Calculated properties

compound & space group & case & theory & remark & result \\
\hline
clean Mo(110) & - & reaction MoO2(acac)2 → C10H13MoO6* + H* (by C-H scission; MoO2(acac)2 = bis(acetylacetonato)dioxomolybdenum) at a full inhibitor layer of aniline (bound by aniline → C6H6N* + ½ H2; 2.6 per nm²), 1.54 nm² surface unit cell & r2SCAN+rVV10 & - & QTAIM charge of the reacting Mo atom at the transition state 0.10 e; QTAIM charge of the reacting C atom at the transition state -0.11 e; QTAIM charge of the reacting H atom at the transition state -0.16 e \\
tetragonal W5Si3 & #140 & interstitial O atom (O_i) & RPBE & not checked against measurements & defect formation energy relative to the lowest-energy O site at the W-rich limit where a native defect becomes spontaneous 0.72 eV; defect formation energy relative to the lowest-energy O site at the Si-rich limit where a native defect becomes spontaneous 1.04 eV; E_f − E_f,min for O sites at mid-range chemical potentials 0.78 eV \\
diamond-cubic Ge & - & complex formed by a substitutional N dopant and a substitutional P dopant (NGe–PGe), at the measured lattice, charge 0, C3v symmetry, local vibrational mode: the 2nd highest of 3, 2-fold degenerate & r2SCAN & - & fractional contribution of the defect's phosphorus atom to the kinetic energy of the mode 0.74; kinetic energy fraction of the mode localised on the largest contributor of the 3 Ge neighbours at 2.37 Å from the defect P 0.08; fraction of the mode's kinetic energy on a Ge atom 2.37 Å from the defect's P atom (2nd largest fraction among 3 such atoms) 0.08; kinetic energy fraction of the mode localised on the 3rd largest contributor of the 3 Ge neighbours at 2.37 Å from the defect P 0.08 \\
otherwise clean Ge(001)-2×1, with one B atom as the first atom's partner in its dimer & - & reaction Cl* + H* → HCl(g) (recombinative desorption) at neighbouring atoms of two dimers in one row (Ge-Cl and Ge-H), 2.56 nm² cell & HSE06-D3(BJ)//r2SCAN+rVV10 & not checked against measurements & reaction energy to the separated products 1.76 eV; reaction energy to the adsorbed products, before desorption 1.49 eV; E_des of the gaseous product 0.28 eV \\
Ti5Si3 & P63/mcm & Si vacancy & PBEsol + dilute-defect thermodynamics & not checked against measurements; it's magnetic in only some functionals & effective E_f of the defect in stoichiometric material at low T 2.15 eV \\
amorphous SiO2 of low density & - & one H2 molecule, at one cell's bottleneck, in a ring of 9 Si and 9 O atoms, centred 2.68 Å from the nearest atom of the undisturbed glass, closest contact H to O 2.52 Å & transition-state theory on r2SCAN+rVV10 & not checked against measurements; the glass is a bond-switching model; may be far too high, as there is hardly a barrier; one of the path's saddles is unconfirmed, so the barrier may be too low; uncertain by an order of magnitude or more; a real film may be far more permeable & log10 of that cell's dilute-gas permeability in mol/(m s Pa) at 25 °C -12.7; log10 of that cell's dilute-gas permeability in mol/(m s Pa) at 200 °C -12.4; log10 of that cell's dilute-gas permeability in mol/(m s Pa) at 400 °C -12.2; log10 of that cell's dilute-gas permeability in mol/(m s Pa) at 900 °C -11.9 \\
second intermediate in the aqueous cleavage of the Si-O bond of Si(NH2)3-OSiH3 (a cluster model of silicon oxynitride) by HF & - & 3 further explicit waters, etchant at 1 mol/L, associative path; at this point: adduct & B3LYP-D4/C-PCM & - & d(Si–O) for the bond to the leaving group 1.667 Å \\
adsorbed O atom (O_ad) on free-standing monolayer 1T-SnSe2 & - & - & r2SCAN+rVV10 + spin-orbit coupling & the same atoms are lower as another defect; such values missed their lab check & transition level (0/2+) above Ev -0.28 eV; transition level (0/2+) below Ec 1.36 eV; vacuum-aligned ε(+2/0) -6.58 eV \\
C-type Y2O3 & - & interstitial Zn atom (Zn_i) & G₀W₀@r2SCAN + r2SCAN relaxation energies & a lower state may be missing; the host's gap may be too narrow; not converged with the cell's size; not checked against measurements & transition level (0/2+) above Ev 4.54 eV \\
adsorbate-free β-Si3N4(0001) & - & etch step *NH2 + *NH → *N + NH3(g) (NH3 forming from NH2 and a neighbouring NH; once the site has reacted with 3 HF), surface unit cell of 1.50 nm² & RPBE//r2SCAN+rVV10 & not checked against measurements; the surface is metastable, as it has a lower form & desorption energy (E_des) of the gas-phase product 1.35 eV \\
surface reaction Al(CH3)2(ads) + ScI3(ads) → Al(CH3)2I(ads) + ScI2(ads) on Al/Sc-terminated Al3Sc(111) & - & - & optB88-vdW//rev-vdW-DF2 & the same calculation in rev-vdW-DF2 missed its lab check; the saddle is only one stage's, and another may be higher; the barrier may be too low, as DFT didn't follow the whole path; DFT didn't follow the whole path; the top lies below the separated reactants or products & ETS − EIS, with the reactants adsorbed separately as the initial state 0.55 eV \\
freestanding Hf0.5Zr0.5O2 membrane with (100) faces and 12 cation layers, derived from the tetragonal P42/nmc polymorph & - & clean slab, Hf and Zr on alternating planes, indexed to a 3.6 × 3.6 × 5.2 Å bulk cell & r2SCAN+rVV10 & this method missed its lab check; it may have no barrier to the lower form; only metastable & percent change in the distance between cation planes 7 and 8 with respect to the bulk (counting from the side with the higher vacuum level) -9.6 %; percent change in the distance between cation planes 8 and 9 with respect to the bulk (counting from the side with the higher vacuum level) 16.4 %; percent change in the distance between cation planes 9 and 10 with respect to the bulk (counting from the side with the higher vacuum level) -19.4 %; percent change in the distance between cation planes 10 and 11 with respect to the bulk (counting from the side with the higher vacuum level) 33.9 %; percent change in the distance between cation planes 11 and 12 with respect to the bulk (counting from the side with the higher vacuum level) -33.3 % \\
Ta_Mo in free-standing monolayer 2H-MoS2 & - & - & HSE06 & not checked against measurements & E_f (q = 0) relative to bcc Ta and bcc Mo -0.32 eV \\
interstitial H near the Si(001)/HfO2 interface & - & depth 3.7 Å in Si at interface 1 (top (001) Si face against HfO2), bonded to 2 Si in charge state +1 and to 1 Si in charge state -1 & r2SCAN & one site in one model; its depth differs with its charge; the same calculation in HSE06 missed its lab check & effective electron correlation energy, U_eff, of the defect in charge state 0 0.15 eV \\
an isolated pair of neutral Sr and W atoms & - & lowest electronic state found & scalar-relativistic r2SCAN & - & energy of the HOMO with the atoms 0.35 Å apart -2.97 eV; energy of the HOMO with the atoms 0.4 Å apart -5.01 eV; energy of the HOMO with the atoms 0.45 Å apart -5.91 eV; energy of the HOMO with the atoms 0.5 Å apart -6.17 eV; energy of the HOMO with the atoms 0.6 Å apart -6.05 eV; energy of the HOMO with the atoms 0.7 Å apart -5.81 eV \\
saddle-point configuration for an inward H hop at the Si-terminated NiSi2(111) surface & - & the most weakly bound atom of an adsorbed layer of 9.8 H atoms/nm² (5 per cell), with the others left on the surface, between its most stable site up to 2.58 Å deep and that 2.58 to 5.16 Å deep & rev-vdW-DF2 & - & H vib. freq. (fixed host, lower of 2 modes ⊥ to path) 1265 1/cm; frozen-host vibration frequency of the hydrogen atom for the harder of its two modes transverse to the path 1397 1/cm \\
first intermediate in the aqueous cleavage of the Si-N bond of Si(NH2)2F-NHSiH3 (a cluster model of silicon nitride) by F⁻ & - & 2 further explicit waters, etchant at 1 mol/L, associative path; at this point: adduct & ωB97M-V/SMD//B3LYP-D4 & - & Wiberg bond order between the central Si and the leaving N 0.70; IAO charge on the central Si atom 1.79 e; leaving-nitrogen IAO charge -1.19 e; Wiberg bond order (WBO) of the new silicon–oxygen bond 0.45 \\
thermal ALD process for MoSi2 with MoF6 as the first precursor and SiH3Cl as the second reactant on Si-terminated tetragonal MoSi2(112) & - & doses: 10 Pa for 2 s then 100 Pa for 10 s, with 5 s purges & a mean-field microkinetic model on RPBE//rev-vdW-DF2 (worse than guessing on published processes) & this model missed its lab check; some by-products' volatility is assumed; saturation is unsure, as dense layers rebuild the surface; no growth of MoSi2, with solid MoF3 favoured; that may be false, as this functional puts deposition too far uphill; not yet steady & net growth per cycle of molybdenum at a deposition temperature of 300 °C 0.00 atoms/nm²; net growth per cycle of silicon at a deposition temperature of 300 °C 0.00 atoms/nm² \\
TS of the ligand exchange In(CH3)3(g) + SiH2I2(g) → In(CH3)2I(g) + SiH2ICH3(g) & - & singlet-state reaction & ωB97X-D3(BJ) & - & In···C separation in the bond undergoing cleavage 2.40 Å; MBO of the breaking In–C bond 0.42; Si···I separation in the bond undergoing cleavage 2.52 Å; MBO of the breaking Si–I bond 0.89; r(In–I) for the bond being formed 2.83 Å; Mayer bond order of the forming In-I bond 0.46 \\
InGaZnO4 & P2/m & interstitial H next to interstitial O, with its cations ordered, net spin 1 μB at charge +2 and 0 μB at charge +1, in a metastable form at charge +1 & HSE06 & the pair isn't bound at some charges & double donor level (1+/2+) above Ev 0.51 eV; double donor level (1+/2+) below Ec 2.51 eV \\
orthorhombic Al2NiSc & #63 & single-crystalline, (111) top surface, I ∥ [1-10], specularity parameter p = 0 at all surfaces & r2SCAN + a Boltzmann size-effect model & not checked against measurements; its bulk resistivity comes from a calculation that missed its lab check & electrical resistivity at T = 295 K for a square cross-section interconnect line with 5 nm width 46.7 μΩ·cm; electrical resistivity at T = 295 K for a square cross-section interconnect line with 10 nm width 33.2 μΩ·cm; electrical resistivity at T = 295 K for a square cross-section interconnect line with 20 nm width 26.2 μΩ·cm \\
fluorinated wurtzite ZnO(10-10) with 11.9 F/nm² & - & reaction Zn* + 2 F* + Hhfac(g) → Zn vacancy + ZnF(hfac)(g) + HF(g) at a top Zn atom (originally bonded to 4 F and 1 O), surface unit cell of 1.34 nm² & RPBE//r2SCAN+rVV10 & r2SCAN+rVV10 missed its lab check on which materials etch; the surface is metastable, as it has a lower form & ΔE_rxn per atom removed (overall reaction) 1.17 eV \\
amorphous oxide with a metal composition of In:Ga:Zn = 4:2:3 & - & Zn atom (neighbours O at 1.94, 1.94 and 2.01 Å; H at 1.70 Å; nearest metal In at 2.97 Å; 1.7 Å from the defect) at interstitial H (charge -1; as H on metal; nearest metals Zn at 1.7 Å, Zn at 1.8 Å, In at 2.4 Å, In at 3.2 Å and Ga at 3.2 Å) & r2SCAN & such values missed their lab check; a learned potential made the glass; usually not the lowest form at this charge; includes a lasting rearrangement of the glass & C_Q(⁶⁷Zn) 21.9 MHz; ηQ 0.49 \\
amorphous oxide with a metal composition of In:Ga:Zn = 1:2:1 & - & O atom (bonded to 2 Ga at 1.79 to 1.81 Å), defect-free, melt-quenched sample 4 & r2SCAN with semicore states & such values missed their lab check; a learned potential made the glass & nuclear quadrupole coupling constant C_Q of ¹⁷O -6.08 MHz \\
reaction Al(iPr-amd)(C2H5)2* → Al(iPr-amd)(C2H5)* + C2H5* on Al-terminated θ-CuAl2(001) & - & iPr-amd: N,N'-diisopropylacetamidinate & harmonic transition-state theory on RPBE//rev-vdW-DF2 & - & log10 of the reverse rate constant in s⁻¹ at 300 °C, per site at unit coverages -3.4; log10 of the reactive sticking probability at 300 °C -29.0 \\
monoclinic HfO2 & P21/c & vacancy of Hf, net spin 1 μB at charge -1 and 0 μB at charge -2, in a metastable form at charge -2 & DD-r2SCAN + one-dimensional multiphonon theory with HSE06 coupling & one charge is never the lowest (negative U); one vibration describes it poorly; the host also self-traps holes; from an extrapolated curve; near or past the s-wave limit, so it only shows fast capture; such values missed their lab check badly, and real capture can be far faster & hole capture cross section by direct multiphonon emission at 300 K for the defect in charge state -2 3.4e-16 cm² \\
am-Ga2O3 & - & O atom (bonded to 3 Ga at 1.81 to 1.97 Å), defect-free, melt-quenched sample 3 & HSE06 on r2SCAN geometries & such values missed their lab check; a learned potential made the glass & nuclear quadrupole coupling constant C_Q of ¹⁷O 5.52 MHz \\
gaseous Mo(NtBu)2Cl & - & name: bis(tert-butylimido)chloromolybdenum & binary-encounter-Bethe (BEB) theory on Hartree-Fock orbitals with an ωB97M-V threshold & not checked against measurements; Hartree-Fock's electronic state may differ from DFT's & peak total electron-impact ionisation cross-section 31.5 Å²; E(σ_max) for electron-impact ionization 76 eV \\
am-In2O3 & - & O atom (bonded to 4 In; 3.20 Å from the defect) at an O vacancy holding one H (charge +1; as H on metal; the missing O was bonded to 4 In; nearest metals In at 1.8 Å, In at 2.6 Å, In at 2.6 Å, In at 3.6 Å and In at 3.6 Å) & LAK on r2SCAN geometries & such values missed their lab check; a learned potential made the glass; includes a lasting rearrangement of the glass & nuclear quadrupole coupling constant C_Q of ¹⁷O 1.77 MHz \\
hexagonal Zr4Al3 & #191 & vacancy on the Al sublattice (VAl) & PBEsol + defect scattering theory & not checked against measurements & average residual resistivity per at.% over crystal directions, dilute limit 15.7 μΩ cm per at.% \\
substitutional C on the Si site with added H near the SiO2/4H-SiC{0001} interface & - & 3.2 Å inside 4H-SiC from interface 1, SiO2/4H-SiC on the (0001) Si face & HSE06 & one site in one model; shallow levels aren't counted; the passivant doesn't stay bonded at the defect & stable charge state at the VBM of 4H-SiC 1 e; q(EF = EC), 4H-SiC -1 e \\
a-InGaO (In:Ga = 2:1) & - & O atom (bonded to 4 In; 3.18 Å from the defect) at an O vacancy (charge 0; the missing O was bonded to 4 In; nearest metals In at 1.9 Å, In at 2.1 Å, In at 2.2 Å, In at 2.6 Å and In at 3.6 Å) & r2SCAN & such values missed their lab check; a learned potential made the glass; it may ionize in a larger cell & nuclear quadrupole coupling constant C_Q of ¹⁷O 2.23 MHz; ηQ 0.44 \\